DFT results

Crystal & Space group & Functional & Shortest B–O distance [angstrom] & Shortest Cr–O distance [angstrom] & Shortest Cr–F distance [angstrom] \\
\hline
cubic B₇Cr₃FO₁₃ & F4̄3c, #219 & r2SCAN+U & 1.43 & 2.05 & 3.02 \\